First-principles data

PBEsol+DMFT at 600 K, paramagnetic run on Mg2MnO3 (P2/c), double counting: following, kelvin: 600 finished: paramagnetic DFT+DMFT gap = 4.5 eV, maximum persistent local moment μ_loc (one Cartesian component, paramagnetic DMFT) = 4.8 μ_B, largest equal-time local moment along one axis in DMFT = 4.86 μ_B
r2SCAN run on LiTiVO4 (Pmc21) finished: total magnetic moment per atom = 0.29 Bohr magnetons per atom